Al$_{3}$AsP$_{2}$ [I-4m2, No. 119]
functional: PBEsol on HSE06 bands+SOC
μ$_{n}$ (directional avg., T = 300 K): 514.3 cm² V⁻¹ s⁻¹
basal-plane component of the electron mobility tensor at 300 K: 507.6 cm² V⁻¹ s⁻¹
electron mobility μ$_{e}$ in the c direction at 300 K: 527.7 cm² V⁻¹ s⁻¹
orientation-averaged mobility of holes at 300 K: 150.6 cm² V⁻¹ s⁻¹
hole mobility in the ab plane at 300 K: 159.0 cm² V⁻¹ s⁻¹
μ$_{h}$,c (300 K): 133.8 cm² V⁻¹ s⁻¹

CaZn2AlSi [Imm2]
functional: r²SCAN
density of states within about 0.2 eV of the Fermi energy: 0.191 states/eV per atom
unscreened plasma energy averaged over polarisation directions: 4.843 eV
orientationally averaged ρλ figure of merit: 19.56 10⁻¹⁶ Ω m²

2H-tantalum diselenide, sheared by +1.12% between the [1-100] and [0001] axes
functional: rev-vdW-DF2
frequency of the lowest Γ-point optical mode (negative values denote imaginary frequencies): 15.21 cm⁻¹

Zn5S4Te [Imm2]
functional: PBEsol
electron effective mass: 0.14 mₑ

RuB [P63/mmc]
functional: RPA@r2SCAN
formation energy per atom: -0.11 eV atom⁻¹

Ga5AlP2As4 [R3], +3.6% uniaxial strain along [1-100]
functional: DD-r2SCANH
calculated direct band gap: 1.416 eV

Na$_{2}$SSnTe$_{2}$ [P3m1, No. 156], at the lattice parameters of Ag$_{2}$SnSTe$_{2}$
functional: PBEsol
density of states within about 0.2 eV of the Fermi energy: 0.462 states/eV per atom

AgPt$_{5}$ [C2/m, No. 12]
functional: BLYP
formation energy per atom: -0.01 eV atom⁻¹

C$_{5}$Si$_{3}$Ti$_{2}$ [R3m, No. 160]
functional: r²SCAN
remark: doubtful
electron effective mass: 0.98 mₑ

BaCuFSe [P4/nmm, No. 129]
functional: PBEsol
remark: without LO-TO splitting
highest-frequency Γ mode without LO–TO splitting: 275 cm⁻¹

PdTa$_{2}$ [P4/nmm, No. 129], sheared by +0.75% between the [001] and [100] axes
functional: rev-vdW-DF2
density of states within about 0.2 eV of the Fermi energy: 0.810 states/eV per atom

SiSn [R-3m, No. 166]
functional: PBEsol
density of states within about 0.2 eV of the Fermi energy: 0.269 states/eV per atom
avg. Fermi velocity v$_{F}$: 4.506 10⁵ m/s

BrClN [P-1, No. 2], under biaxial strain of +1.6% in the (100) plane
functional: evGW@r2SCAN
calculated direct band gap: 5.529 eV

AlCsS$_{2}$ [Ama2, No. 40]
functional: rev-vdW-DF2
formation energy per atom: -1.47 eV atom⁻¹

PdPt$_{3}$Y$_{4}$ [P4/mmm, No. 123]
functional: r²SCAN
formation energy per atom: -1.21 eV atom⁻¹

Mg2Zn3Se4Te [R3m]
functional: r²SCAN
hole effective mass m$_{h}$* harmonically averaged over directions: 0.468 mₑ